Calculated properties

KTlCl2 (P-3m1), (10-10) surface, 15.0 Å film by HSE06@PBE -> calculated minimum direct energy gap 4.617 eV
SnRbCsF₆ (P3m1) by PBEsol -> a-axis length 6.182 Å, c-axis length 4.921 Å, ρ_calc 4.599 g/cm3, nearest-neighbor distance averaged over all atoms 2.218 Å, closest atom–atom distance 1.987 Å
ordered Sc₀.₅Al₀.₅N (Pmmn) by LDA -> highest Γ-point phonon frequency of the simulation cell 697.8 cm^-1
SrCaZrRuO6 (I-4) by PBEsol -> average DOS within approximately ±0.4 eV of the Fermi level 0.298 states/eV per atom, spin polarization around the Fermi energy -64.76 %, maximum local spin moment 1.055 μB
W₃Nb₂C₂N₃ (P3m1), P substitutional on C (PC) (site 2 of 2), 1 out of 8 by PBEsol -> average DOS within approximately ±0.4 eV of the Fermi level 0.268 states/eV per atom
ordered In₀.₈Al₀.₂As (R3m) by PET-OMAD-S+D3(BJ) (machine-learned potential) -> K_0 62 GPa
FeMnVTi (P4mm) by PBEsol -> atomic volume 12 Å³ per atom
anti-rutile Ti₂N(100), 9.9-Å-thick slab by WC (remark: doubtful: it includes the strain energy of another functional's geometry) -> specific surface energy 3.3 J/m2
Au₂Pt₃Ag(100) (C2), 9.3-Å-thick slab by r2SCAN -> electron work function 5.4 eV
ZnYAsO(100) (P4/nmm), 5.9-Å-thick slab by LDA (remark: doubtful: it includes the strain energy of another functional's geometry) -> specific surface energy 1.3 J/m2
Hf3WO8 (P1) by PBEsol (remark: doubtful: the cell and its end members may not have kept one structure) -> enthalpy of mixing ΔH_mix from the P21/c end members HfO₂ and WO₂ 75.60 meV/atom
MgZnO2 (P3m1), Cu substituting for Zn (site 2 of 2), 1 in 8 by MACE-MPA-0+D3(BJ) (machine-learned potential) -> substitution energy E_sub 2.3 eV
GaAlAsP (Pmc21) by PBEsol -> ρ_calc 3.913 g/cm3, nearest-neighbor distance averaged over all atoms 2.382 Å, a-axis length 3.926 Å, b lattice parameter 6.788 Å, c-axis length 6.451 Å, average distance between As and its 4 nearest neighbours 2.448 Å
TaW3Si8 (Fmmm), Al substituting for Si (next to 5 Si and 5 W), 1 in 16 by PBE -> average DOS within approximately ±0.4 eV of the Fermi level 0.258 states/eV per atom
ordered Mg₀.₇₅Zn₀.₂₅O(112̄0) (P3m1), 4.9-Å-thick slab by r2SCAN+D4 -> calculated minimum direct energy gap 2.784 eV
ZrOsP (P-62m), Ta substituting for Zr, 11.1% Ta by PBE -> average DOS within approximately ±0.4 eV of the Fermi level 0.398 states/eV per atom
ordered Al₁.₅In₀.₅CO (P3m1) by PBEsol -> ρ_calc 4.203 g/cm3, nearest-neighbor distance averaged over all atoms 1.956 Å, a-axis length 3.354 Å, c-axis length 10.21 Å, average distance between In and its 4 nearest neighbours 2.148 Å, average distance between Al and its 4 nearest neighbours 1.974 Å
GeCrTe₃ (R3̄), two-dimensional crystal, 2 layers thick by r2SCAN+rVV10 -> electron band mass 0.32 m0
In2Ga3AlSb6 (P3m1), Ge substituting for In (site 2 of 2), 1 in 6 by PBEsol -> calculated electronic gap between occupied and empty levels 0.000 eV
ordered Ta₀.₅Nb₀.₅C (R3̄m), neutral H interstitial (Hᵢ), relative to the pure elements, supercell of 28 atoms by r2SCAN+SOC -> ΔE_f 1.8 eV
Li₂Si (R3̄m), Ag substitutional on Li (AgLi) (13-fold site), Ag doping level: 25% by WC -> average DOS within approximately ±0.4 eV of the Fermi level 0.199 states/eV per atom
ordered In₀.₅Al₀.₅P (P4̄m2) by PBEsol -> formation energy per atom -0.4 eV per atom
polar orthorhombic HfO₂ (Pca2₁), N substitutional on O (NO) (3-fold site), 1 out of 16 by optB88-vdW -> net spin magnetic moment per cell 1 μB, maximum local spin moment 0.661 μB
ordered InP₀.₄As₀.₂Sb₀.₄ (P1), neutral Sb vacancy defect (VSb) (site 1 of 2), simulation box of 30 atoms by PBEsol -> calculated electronic gap between occupied and empty levels 0.000 eV
ordered GeS₀.₅Se₀.₅ (P2₁/m), two-dimensional crystal, 4 layers thick by rev-vdW-DF2 -> electron affinity (EA) 3.8 eV
cotunnite SrF₂(001), 3.7-Å-thick slab by PBE0@PBE -> electron affinity (EA) 1.0 eV
WTi (Cmmm) by PET-OMAD-S (machine-learned potential) -> formation energy per atom 0.0 eV per atom
ZrNbC2 (R-3m), neutral C vacancy, 28-atom cell by r2SCAN -> average outward breathing displacement of the defect's nearest neighbours 0.097 Å, greatest distance moved by any host atom 0.127 Å
AlGa₂As₃(010) (Imm2), 12.2-Å-thick slab by optB88-vdW -> ionisation energy 5.2 eV
AlRuTi₂(110) (P4/mmm), 4.4-Å-thick slab by PBEsol -> specific surface energy 2.1 J/m2
TaWTe4 (P-6m2), As substituting for Te (next to 3 W), 1 in 16 by LDA (remark: doubtful: the average over energy may be far from the value at the Fermi level itself, and can even change the other way) -> average DOS within approximately ±0.4 eV of the Fermi level 0.517 states/eV per atom
ordered In₀.₅Al₀.₅As(112̄0) (P3m1), 4.1-Å-thick slab by HSEsol -> electron affinity (EA) 3.5 eV